NbSeTe (space group P21/m) by r²SCAN+rVV10 => Wulff-averaged surface energy 0.362 J/m2, Wulff area ratio A_{hkl}/A_total for the dominant form 43 %, equilibrium crystal shape (ECS) flatness 2.49, elongation of the Wulff shape 1, equilibrium morphology sphericity 0.81, E_f of a 5 nm nanoparticle -0.649 eV atom⁻¹